DFT results

* Al5GaTe2Se4, sheet: PBEsol mean electron mass 0.46 electron masses
* Sb8Se6Te5S, sheet: LDA mean distance to the nearest neighbour 2.735 Å, height between the outermost atoms 11.33 Å, lattice constant a 4.046 Å, lattice constant b 11.29 Å, mean distance from Te to its 2 nearest neighbours 2.921 Å, mean distance from S to its 2 nearest neighbours 2.623 Å
* MnP-type nickel monosilicide(001) surface, thickness t = 11.2 Å: vdW-DF-C09 (remark: doubtful: it includes the strain energy of another functional's geometry) surface energy 2.41 J/m²
* phenacite-type trigermanium tetranitride(0001) surface, thickness t = 6.2 Å: PBEsol computed band gap 1.02 eV
* ordered ZnS0.4Te0.6 (space group Cm, no. 8), neutral Zn_{Te} (site 3 of 3), 30-atom simulation cell, with respect to the elemental phases: r²SCAN defect formation energy 3.42 eV
* GeBi2Se2Te2 (space group R3m), sheet, 2 layers: LDA (remark: doubtful) ionization potential 5.30 eV
* LiSbSe2(010) surface (space group Cm, no. 8), thickness t = 5.7 Å: PBE electron affinity 4.28 eV
* indium monoantimonide, (110) film, around 11 angstroms thick, outermost antimony swapped out for phosphorus: PBE0@PBE electron affinity 3.93 eV
* Rb2SnBr3I3 (space group Fmm2): PBEsol volume 38.0 Å³ per atom
* SnGeP4O14 (space group P1, no. 1): PBE lattice constant a 5.009 Å, lattice constant b 6.794 Å, lattice constant c 8.460 Å
* LiBC5 (space group Amm2, no. 38), neutral V_{C} (site 1 of 3), periodic cell with 28 atoms: PBE density of states within about 0.4 eV of the Fermi level 0.099 states/eV per atom
* FePdNi2 (space group P4/mmm, no. 123), neutral Ni_{Fe}, 32-atom simulation cell, with respect to the elemental phases: PBEsol defect formation energy 0.39 eV